Calculated properties

Formula; System; Method; Remark; Transition-state level on the energy profile, with the gas-phase reactant as zero [eV]
F transfer to the surface (MoF6* → MoF5* + F*) on the Si-terminated (112) slab of tetragonal MoSi2 with a preadsorbed Cl layer of 6.5 atoms nm⁻²; cell cross-section 1.24 nm^2; r²SCAN+rVV10//rev-vdW-DF2; "the same calculation in rev-vdW-DF2 missed its lab check on clean surfaces' barriers; the surface itself rearranges; the layer rearranges into a higher form than its reference, and a lower one may exist; may include a further rebuilding of the surface; any barrier to entering the layer is left out"; -1.25
Si3H8* → SiH3SiHSiH3* + H* step on Si-terminated TaSi2(10-12) at a CH3O precoverage of 7.9 nm⁻²; cell cross-section 1.53 nm^2; RPBE//rev-vdW-DF2; "the layer has a lower arrangement that the search missed; the surface itself rearranges; counts from the reactant's rearranged layer; the top may be too high, as its layer is in a higher form than the reactant's; the search may have missed a lower arrangement of the layer; may include a further rebuilding of the surface; getting through the layer probably has a higher barrier; only an estimate, as no saddle converged; further bonds break past the saddle"; 2.90